When C4H12O6P2 (P-1) is calculated with r²SCAN+rVV10, the energy of formation is -0.9 eV per atom.
When langasite-type Ga₂Ba₃Ge₄O₁₄ is calculated with r²SCAN, the mean Bader charge (Ba) is 1.64 e, the mean Bader charge (Ga) is 1.89 e, the mean Bader charge (Ge) is 2.50 e and the mean Bader charge (O) is -1.34 e.
We ran r²SCAN on AgGa8 (I4/mmm) and found that its volume is 18 Å³ per atom.
We ran r²SCAN on Au₂Ag₂ZrMg₂Sc (P4̄m2, tetragonal) and found that its reflectance (450 nm) is 41 %, its reflectance (550 nm) is 48 %, its reflectance (633 nm) is 52 % and its reflectance (650 nm) is 52 %.
We ran r²SCAN+rVV10 on Ti4NbTe8 (C2/m) and found that its states at the Fermi level is 0.38 per eV per atom.
We ran r²SCAN+rVV10 on CrSc₂K₃Se₆ (C2/m, monoclinic) and found that its magnetisation is 0.12 T.
When ThSiH (Cmcm, orthorhombic) is calculated with r²SCAN, the field gradient Vzz (H) is -0.11 ×10²¹ V/m², the field gradient's asymmetry (H) is 0.01, the quadrupole coupling size (H) is 0.0078 MHz and the highest NQR line (H) is 0.0059 MHz.
We ran r²SCAN on In₅RhSc (P4/mmm, tetragonal) and found that its volume is 22 Å³ per atom.
We ran r²SCAN on AgSr (Pnma, orthorhombic) and found that its states at the Fermi level is 0.57 per eV per atom.
We ran HSE06 on BaAgAuS2 (Cmme) and found that its computed least direct gap is 1.56 eV, its computed band gap with spin-orbit coupling is 1.47 eV and its computed least direct gap with spin-orbit coupling is 1.47 eV.
We ran r²SCAN+rVV10 on K4La3NpTe8 (R-3m) and found that its hole mass (in the ab plane) is 0.87 m_e and its hole mass (along c) is 7.4 m_e.
When Mg4Ag3Zn (R-3m) is calculated with r²SCAN, the field gradient Vzz (Zn) is 0.07 ×10²¹ V/m², the field gradient's asymmetry (Zn) is 0.00, the quadrupole coupling size (Zn) is 0.196 MHz and the highest NQR line (Zn) is 0.059 MHz.